Calculated properties

| compound | symmetry | theory | result |
|---|---|---|---|
| NaLiWO4 | Cmcm, orthorhombic | GGA-PBE | volume 14 Å³ per atom |
| CsCoO2 | Cc, monoclinic | r²SCAN+U | energy of formation -1.4 eV per atom |
| Zn3MnS4 | P3m1, trigonal | r²SCAN | density 3.93 g/cm³; energy above competing phases 8 meV/atom; cohesive energy 3.44 eV/atom |
| Y12Pd2Pb3 | I4/mmm, tetragonal | r²SCAN | largest atomic moment 0.03 μB; magnetisation 0.02 T; size of the spin polarisation at Fermi level 11 % |